DFT results

DD-r2SCAN run on monoclinic HfO2 [P21/c], oxygen divacancy (V_O–V_O), first O site 4-coordinate by Hf, mean 2.20 Å, second O site 4-coordinate by Hf, mean 2.20 Å, spin-only moments 0 μB (charge 0) and 1 μB (charge -1), charge 0 in a higher-lying local minimum finished: generalized coordinate change ΔQ, charge states 0/-1 = 2.45 amu^½ Å, maximum ionic displacement between the 0 and -1 charge states = 0.10 Å